First-principles data

Ti2NiAl3 intermetallic, film with its surfaces parallel to the (10-10) planes, about 9 Å thick (on the ordered crystal's own axes), with Cu for the outermost Al by r²SCAN -> magnetization M 0.39 μB per atom
barium iridium oxide Ba3IrO7 (P4/mbm, No. 127), (100) slab, 3.9 Å film by HSE06 -> largest on-site spin moment 0.446 Bohr magnetons
cesium tin antimonide CsSnSb (C2/m, No. 12), (010) slab, 8.9 Å film by r²SCAN -> EA 3.11 eV
lanthanum tin oxide La2SnO5 (Pbam, No. 55), (100) slab, 9.8 Å film by optB86b-vdW -> valence band maximum below the vacuum level 5.98 eV
Ti6Co7 intermetallic (R-3m, No. 166), (10-11) slab, 4.0 Å film by PBEsol -> electronic density of states near the Fermi level (within about 0.2 eV) 1.442 states/eV per atom, spin polarization P close to the Fermi level -16.85 %, largest on-site spin moment 1.226 Bohr magnetons
ordered Mg0.4Zn0.6S0.8Te0.2 (R3m, No. 160) by MACE-MPA-0+D3(BJ) (machine-learned potential) -> mean atomic volume 22.3 Å3/atom
AsP5, Sb dopant on a P site (site 2 of 5) in a sheet, 1 in 25 by HSEsol (remark: doubtful) -> EA 3.90 eV
Ta3Mo (P4/nmm), (100) surface, 9.7 Å film by HSE12s -> calculated energy band gap 0.00 eV
RhPt2Zn3 (P4/mmm), (101) surface, 11.4 Å film by LDA (remark: doubtful: it includes the strain energy of another functional's geometry) -> specific surface energy 2.25 J m⁻²
CaMgY2 intermetallic (P4mm, No. 99), neutral vacancy on the Y sublattice (next to 4 Mg and 8 Y), 32-atom cell, from the pure elements by HSE06 (remark: doubtful: it includes the strain energy of another functional's geometry) -> formation enthalpy 1.90 eV
ordered Hf1.25Zr0.25Ti0.5N (P1, No. 1), F dopant on a N site (next to 3 Hf, 2 Ti and 1 Zr), 1 in 12 by PET-MAD-S 1.6 (machine-learned potential) -> energy of substitution 0.34 eV
ordered BaGa3Si0.5Ge0.5 (Amm2, No. 38) by AM05 -> calculated energy band gap 0.00 eV